clean (111) surface of platinum, MoCl5 adsorbed on a full inhibitor layer of butanethiol (bound by BuSH → C4H9S* + ½ H2; 5.4 per nm²), less one molecule per cell,, 1.67 nm² cell
functional: r2SCAN+rVV10
remark: the inhibitors move aside, over an unknown barrier
shortest distance from the molecule's Mo to the surface's Pt: 2.76 Å
shortest distance from the molecule's Cl to the surface's Pt: 2.33 Å
shortest distance from the molecule's Mo to an inhibitor's S: 2.50 Å
height of the precursor's Mo above the undisturbed layer's top heavy atom: -3.9 Å
net Bader charge of the adsorbed molecule: -0.79 e

clean (0001) surface of ruthenium, reaction NiCp2 → C10H9Ni* + H* (by C-H scission; NiCp2 = bis(cyclopentadienyl)nickel) at a full inhibitor layer of aniline (bound by aniline → C6H6N* + ½ H2; 1.9 per nm²), less one molecule per cell,, 1.57 nm² cell, gas at 10 Pa
functional: transition-state theory on rev-vdW-DF2//r2SCAN+rVV10
remark: not checked against measurements; a higher saddle may lie on the way; assumes that the H is carried off; with estimated vibrations
log10 of the net rate per site in s⁻¹, ignoring competing reactions (150 °C): 4.3
log10 of the net rate per site in s⁻¹, ignoring competing reactions (250 °C): 4.2
log10 of the net rate per site in s⁻¹, ignoring competing reactions (350 °C): 4.2

clean (110) surface of tungsten, reaction Ru(acac)3 → Ru(acac)2* + acac* (Ru(acac)3 = tris(acetylacetonato)ruthenium), 1.48 nm² cell, gas at 10 Pa
functional: transition-state theory on optB88-vdW//r2SCAN+rVV10
remark: r2SCAN+rVV10 missed its lab check on sticking probabilities; a higher saddle may lie on the way; a lower path may exist; a structure isn't fully relaxed; crowded by its periodic images; the adsorbed molecule has a nearly broken bond; the product can fall back, so it assumes a further step that takes 1 s
log10 of the net rate per site in s⁻¹, ignoring competing reactions (150 °C): -1.0
log10 of the net rate per site in s⁻¹, ignoring competing reactions (250 °C): -0.3
log10 of the net rate per site in s⁻¹, ignoring competing reactions (350 °C): 0.1
log10 of the net rate per site in s⁻¹, ignoring competing reactions (450 °C): 0.4

OH-terminated amorphous HfO$_2$ (6.7 OH nm⁻²), reaction O-H* + InCp → O-In* + CpH (InCp = (cyclopentadienyl)indium), 1.19 nm² cell
functional: optB88-vdW//r2SCAN+rVV10
remark: not checked against measurements; one patch of a glass that a learned potential made
reaction energy (from the separated reactants to the adsorbed products): -0.73 eV
reaction energy (from the separated reactants to the separated products): -0.25 eV
desorption energy of the gaseous product: 0.49 eV

bare TiN(100) surface, reaction C2H5S* + H2 → C2H6S + H* at a full inhibitor layer of diethyl sulfide (bound by Et2S → C2H5S* + C2H5*; 2.2 per nm²), 1.78 nm² cell
functional: rev-vdW-DF2//r2SCAN+rVV10
remark: r2SCAN+rVV10 missed its lab check on layers' densities and losses
activation barrier (from the adsorbed state): 0.57 eV
transition-state energy (relative to the separated reactants): 0.48 eV
reaction energy (from the separated reactants to the adsorbed products): 0.49 eV
reaction energy (from the separated reactants to the separated products): 1.60 eV
desorption energy of the gaseous product: 1.11 eV

clean (110) surface of molybdenum, reaction MoO2Br2 → MoO2Br* + Br* at a full inhibitor layer of butanethiol (bound by BuSH → C4H9S* + ½ H2; 5.9 per nm²), 1.54 nm² cell, gas at 10 Pa
functional: transition-state theory on r2SCAN+rVV10
remark: not checked against measurements; from a constrained structure, not a true saddle; the inhibitors move aside, over an unknown barrier; the top may be a constrained point on the way into the layer; with estimated vibrations
log10 of the reaction probability per collision (400 °C): -13.6

clean (0001) surface of cobalt, reaction C4H7O* → C3H7* + CO* at a full inhibitor layer of butanal (bound by butanal → C4H7O* + ½ H2; 6.1 per nm²), 1.47 nm² cell
functional: transition-state theory on rev-vdW-DF2//r2SCAN+rVV10
remark: r2SCAN+rVV10 missed its lab check on layers' densities and losses; with estimated vibrations
Arrhenius activation energy of the forward reaction (250 °C): 1.09 eV
log10 of the rate constant of the forward reaction in s⁻¹ (250 °C): 3.0
log10 of the forward rate per site in s⁻¹, ignoring the reverse reaction (250 °C): 3.0

SiOCH, modeled as methylated amorphous SiO$_2$ with 2.8 Si-CH$_3$ and 1.4 OH per nm², reaction O-H* + CoCp(CO)2 → O-Co(CO)2* + CpH (CoCp(CO)2 = dicarbonyl(cyclopentadienyl)cobalt) at a full inhibitor layer of acetic acid (bound by AcOH + OH* → C2H3O2* + H2O; 0.7 per nm²), 1.45 nm² cell
functional: r2SCAN+rVV10
remark: one patch of a glass that a learned potential made; the slab may have a lower form
Bader charge of the reacting O atom at the transition state: -1.45 e
Bader charge of the reacting H atom at the transition state: 0.40 e
Bader charge of the reacting Co atom at the transition state: 0.84 e
Bader charge of the reacting C atom at the transition state: -0.15 e

clean (111) surface of copper, reaction Hf(NMe2)4 → Hf(NMe2)3* + NMe2* (Hf(NMe2)4 = tetrakis(dimethylamido)hafnium) at a full inhibitor layer of butyltrihydroxysilane (bound by Si(nBu)(OH)3 → SiC4H11O3* + ½ H2; 5.4 per nm²), 1.48 nm² cell
functional: rev-vdW-DF2//r2SCAN+rVV10
remark: not checked against measurements; a surface atom is drawn up, over an unknown barrier; from a constrained structure, not a true saddle; its electronic state is in doubt; the reference layer relaxed to a lower form
transition-state energy (relative to the separated reactants): 3.19 eV
activation barrier (from the adsorbed state): 3.65 eV

Si$_{0.5}$Ge$_{0.5}$(100) with OH on the Si end and H on the Ge end of each dimer, placed on alternate sides of the row, reaction O-H* + HfCl4 → O-HfCl3* + HCl, 1.22 nm² cell
functional: rev-vdW-DF2//r2SCAN+rVV10
remark: r2SCAN+rVV10 missed its lab check on barriers; one random arrangement of the alloy
activation barrier (from the adsorbed state): 0.66 eV
transition-state energy (relative to the separated reactants): -0.39 eV

bare tetragonal W2N(001), of the β-Mo2N type, bis(ethylcyclopentadienyl)ruthenium adsorbed, 1.46 nm² cell
functional: transition-state theory on optB88-vdW//r2SCAN+rVV10
remark: not checked against measurements; crowded by its periodic images; its electronic state is in doubt; the adsorbed molecule has a nearly broken bond; the slab has a lower form
Arrhenius activation energy of molecular desorption (250 °C): 3.79 eV
log10 of the rate constant of molecular desorption in s⁻¹ (150 °C): -25.5
log10 of the rate constant of molecular desorption in s⁻¹ (250 °C): -16.8
log10 of the rate constant of molecular desorption in s⁻¹ (350 °C): -11.0
log10 of the rate constant of molecular desorption in s⁻¹ (450 °C): -6.8

OH-terminated amorphous InGaZnO$_4$ (6.9 OH nm⁻²), reaction O-H* + Hf(NEtMe)4 → O-Hf(NEtMe)3* + HNEtMe (Hf(NEtMe)4 = tetrakis(ethylmethylamido)hafnium), 2.33 nm² cell, gas at 10 Pa
functional: transition-state theory on r2SCAN+rVV10
remark: this method missed its lab check on sticking probabilities; one patch of a glass that a learned potential made; other bonds change too; the slab has a lower form
log10 of the reverse rate constant in s⁻¹ (250 °C): 7.1
log10 of the reaction probability per collision (250 °C): 0.0

pristine C54-TiSi$_2$(001), reaction MoCl5 → MoCl4* + Cl* at a full inhibitor layer of bis(dimethylamino)dimethylsilane (bound by SiMe2(NMe2)2 → SiC4H12N* + C2H6N*; 1.3 per nm²), 1.57 nm² cell, gas at 10 Pa
functional: transition-state theory on rev-vdW-DF2//r2SCAN+rVV10
remark: not checked against measurements; from a constrained structure, not a true saddle; the inhibitors move aside, over an unknown barrier; the slab has a lower form; with estimated vibrations
Arrhenius activation energy of the reaction from the adsorbed state (400 °C): 0.27 eV
log10 of the rate constant of the reaction from the adsorbed state in s⁻¹ (400 °C): 11.1
log10 of the forward rate per site in s⁻¹, ignoring the reverse reaction (400 °C): 4.1

a-Si$_3$N$_4$ slab terminated by NH$_2$ (4.3 nm⁻²) and NH (4.3 nm⁻²), reaction [C2H4S2]H* + Ru(EtCp)2 → [C2H4S2]Ru(EtCp)* + EtCpH (Ru(EtCp)2 = bis(ethylcyclopentadienyl)ruthenium) at a full inhibitor layer of 1,2-ethanedithiol (bound by ethanedithiol + NH2* → C2H5S2* + NH3; 3.4 per nm²), 1.16 nm² cell, gas at 10 Pa
functional: transition-state theory on optB88-vdW//r2SCAN+rVV10
remark: not checked against measurements; crowded by its periodic images; its edge-sharing tetrahedra may be unusually reactive; one patch of a glass that a learned potential made; the reference layer relaxed to a lower form; the slab has a lower form; with estimated vibrations
log10 of the net rate per site in s⁻¹, ignoring competing reactions (150 °C): -7.8
log10 of the net rate per site in s⁻¹, ignoring competing reactions (250 °C): -6.4
log10 of the net rate per site in s⁻¹, ignoring competing reactions (350 °C): -5.5

hydroxylated rutile SnO$_2$(110), with 4.7 terminal OH and 4.7 bridging OH per nm², reaction O-H* + MoO2Cl2 → O-MoOCl2(OH)*, 1.29 nm² cell
functional: HSE06-D3(BJ)//r2SCAN+rVV10
remark: r2SCAN+rVV10 missed its lab check on barriers; a lower path may exist; other bonds change too; sensitive to the slab's thickness
activation barrier (from the adsorbed state): 0.50 eV
transition-state energy (relative to the separated reactants): -0.65 eV

amorphous TiO$_2$ surface with 4.1 OH per nm², after Ru(cymene)(chd) adsorption via H transfer from O-H* to chd, giving O-Ru(cymene)(chd·H)*, reaction Ru(cymene)(chd·H)* + H2 → RuH(cymene)(chd·H)* + H* (with that H on an atom that held the fragment, and then RuC16H24 leaves to the gas), 1.46 nm² cell
functional: r2SCAN+rVV10
remark: one patch of a glass that a learned potential made
Bader charge of the reacting O atom at the transition state: -1.01 e
Bader charge of the reacting Ru atom at the transition state: 0.86 e

a-Ta$_2$O$_5$ (4.7 OH/nm²) bearing O-MoO$_2$(acac)* formed by O-H* + MoO$_2$(acac)2 → O-MoO$_2$(acac)* + Hacac, reaction MoO2(acac)* + H2 → MoHO(OH)(acac)*, 1.27 nm² cell, gas at 10 Pa
functional: transition-state theory on optB88-vdW//r2SCAN+rVV10
remark: not checked against measurements; one patch of a glass that a learned potential made; the precursor's own reaction is doubtful; the product can fall back, so it assumes a further step that takes 1 s; the reference surface relaxed to a lower form; the slab has a lower form; with estimated vibrations
log10 of the net rate per site in s⁻¹, ignoring competing reactions (150 °C): -21.6
log10 of the net rate per site in s⁻¹, ignoring competing reactions (250 °C): -19.6
log10 of the net rate per site in s⁻¹, ignoring competing reactions (350 °C): -18.3
log10 of the net rate per site in s⁻¹, ignoring competing reactions (450 °C): -17.3

clean Cu(100) compared with amorphous SiO$_2$ with an OH density of 4.1 nm⁻², initial uptake of tricarbonyl(trimethylenemethane)ruthenium with no inhibitor, precursor at 10 Pa
functional: transition-state theory on r2SCAN+rVV10 (no better than guessing on published processes)
remark: this method missed its lab check on sticking probabilities; first steps on ideal surfaces, not a film's selectivity; one patch of a glass that a learned potential made; the reference surface relaxed to a lower form; the slab has a lower form; this approach missed its lab check on selectivity; uptake on Cu(100) may be too high
log10 of the uptake rate on Cu(100) over that on SiO2 (150 °C): 7.6

wurtzite CoO(0001) with 5.7 bridging OH per nm² (a model of cobalt's native oxide), reaction Ru(PhEt)(Et-chd) → Ru(PhEt)* + Et-chd (Ru(PhEt)(Et-chd) = (1-ethyl-1,4-cyclohexadiene)(ethylbenzene)ruthenium), 1.40 nm² cell
functional: r2SCAN+rVV10
remark: this method missed its lab check on barriers; a lower path may exist; crowded by its periodic images
activation barrier (from the adsorbed state): 1.31 eV

θ-TaN(0001), with a full layer of NH in the places of the next N versus methylated amorphous SiO2 (a model of SiOCH), with 2.8 Si-CH3 and 1.4 OH per nm², initial uptake of bis(ethylcyclopentadienyl)ruthenium with no inhibitor, precursor at 10 Pa
functional: transition-state theory on optB88-vdW//r2SCAN+rVV10 (no better than guessing on published processes)
remark: r2SCAN+rVV10 missed its lab check on sticking probabilities; first steps on ideal surfaces, not a film's selectivity; one patch of a glass that a learned potential made; the slab may have a lower form; this approach missed its lab check on selectivity; uptake on SiOCH may be too high
log10 of the uptake rate on NH-covered TaN over that on SiOCH (250 °C): -8.9
log10 of the uptake rate on NH-covered TaN over that on SiOCH (350 °C): -8.1

OH-terminated amorphous Al$_2$O$_3$ (7.2 OH nm⁻²), Mo(CO)6 adsorbed on a full inhibitor layer of trimethoxy(phenyl)silane (bound by SiPh(OMe)3 + H* → SiC8H11O2* + CH4O; 1.8 per nm²), 1.11 nm² cell
functional: r2SCAN+rVV10
remark: one patch of a glass that a learned potential made; the slab has a lower form
shortest distance from the molecule's C to an inhibitor's H: 2.63 Å
height of the precursor's Mo above the undisturbed layer's top heavy atom: 1.2 Å
net Bader charge of the adsorbed molecule: -0.03 e

clean (111) surface of rhodium, reaction [C6H6N]* + HfCl4 → Cl* + [C6H6N]HfCl3 at a full inhibitor layer of aniline (bound by aniline → C6H6N* + ½ H2; 3.0 per nm²), 0.99 nm² cell, gas at 10 Pa
functional: transition-state theory on optB88-vdW//r2SCAN+rVV10
remark: not checked against measurements; from a constrained structure, not a true saddle; its electronic state is in doubt; r2SCAN+rVV10's magnetism here may be an artefact; the separated products may be too high; with estimated vibrations
log10 of the net rate per site in s⁻¹, ignoring competing reactions (150 °C): 3.6
log10 of the net rate per site in s⁻¹, ignoring competing reactions (250 °C): 3.5
log10 of the net rate per site in s⁻¹, ignoring competing reactions (350 °C): 3.7

(2×1)-reconstructed Si(100) with each dimer capped by one NH$_2$ and one H (NH$_2$ groups all on the same side of the row), MoCl5 adsorbed on a full inhibitor layer of butanethiol (bound by BuSH + NH2* → C4H9S* + NH3; 3.4 per nm²), 1.18 nm² cell
functional: transition-state theory on HSE06-D3(BJ)//r2SCAN+rVV10
remark: not checked against measurements; its electronic state is in doubt; with estimated vibrations
Arrhenius activation energy of molecular desorption (400 °C): 0.49 eV
log10 of the rate constant of molecular desorption in s⁻¹ (250 °C): 11.8
log10 of the rate constant of molecular desorption in s⁻¹ (400 °C): 12.9

hydroxylated hexagonal La$_2$O$_3$(0001) (10.0 OH/nm²), MoCl5 adsorbed on a full inhibitor layer of butanethiol (bound by BuSH + OH* → C4H9S* + H2O; 5.8 per nm²), less one molecule per cell,, 1.20 nm² cell, gas at 10 Pa
functional: transition-state theory on optB88-vdW//r2SCAN+rVV10
remark: not checked against measurements; the slab has a lower form; the surface has many forms, and lower ones may exist; with estimated vibrations
log10 of the equilibrium fractional coverage by the intact molecule, ignoring reactions (400 °C): -5.8

amorphous MoO3 with 4.1 OH per nm² (a model of molybdenum's native oxide), reaction O-H* + Ru(EtCp)2 → O-Ru(EtCp)* + EtCpH (Ru(EtCp)2 = bis(ethylcyclopentadienyl)ruthenium) at a full inhibitor layer of bis(dimethylamino)dimethylsilane (bound by SiMe2(NMe2)2 + H* → SiC4H12N* + C2H7N; 2.0 per nm²), less one molecule per cell,, 1.46 nm² cell, gas at 10 Pa
functional: transition-state theory on rev-vdW-DF2//r2SCAN+rVV10
remark: not checked against measurements; from a constrained structure, not a true saddle; one patch of a glass that a learned potential made; the adsorbed precursor is ionized, so this holds only at about one per cell; with estimated vibrations
log10 of the rate constant of the reaction from the adsorbed state in s⁻¹ (250 °C): -4.2

O-MoOCl$_3$* product of O-H* + MoOCl$_4$ → O-MoOCl$_3$* + HCl on hydroxylated monoclinic ZrO$_2$($\bar{1}$11) with 4.5 bridging OH/nm², reaction MoOCl3* + H2 → MoHCl3(OH)*, 1.33 nm² cell, gas at 10 Pa
functional: transition-state theory on ωB97M-V//r2SCAN+rVV10
remark: not checked against measurements; the product can fall back, so it assumes a further step that takes 1 s; with estimated vibrations
log10 of the net rate per site in s⁻¹, ignoring competing reactions (150 °C): -21.1
log10 of the net rate per site in s⁻¹, ignoring competing reactions (250 °C): -16.6
log10 of the net rate per site in s⁻¹, ignoring competing reactions (350 °C): -14.9
log10 of the net rate per site in s⁻¹, ignoring competing reactions (450 °C): -14.5

OH-terminated wurtzite ZnO(0001) with a bridging hydroxyl density of 5.6 nm⁻², reaction O-H* + Hf(NMe2)4 → O-Hf(NMe2)3* + HNMe2 (Hf(NMe2)4 = tetrakis(dimethylamido)hafnium) at a full inhibitor layer of (dimethylamino)trimethylsilane (bound by SiMe3(NMe2) + H* → SiC3H9* + C2H7N; 2.8 per nm²), less one molecule per cell,, 1.44 nm² cell, gas at 10 Pa
functional: transition-state theory on HSE06-D3(BJ)//r2SCAN+rVV10
remark: not checked against measurements; other bonds change too; the polar slab has an unscreened field; with estimated vibrations
Arrhenius activation energy of the reaction from the adsorbed state (250 °C): 0.63 eV
log10 of the rate constant of the reaction from the adsorbed state in s⁻¹ (250 °C): 7.0
log10 of the reverse rate constant in s⁻¹ (250 °C): 9.8
log10 of the reaction probability per collision (250 °C): -0.3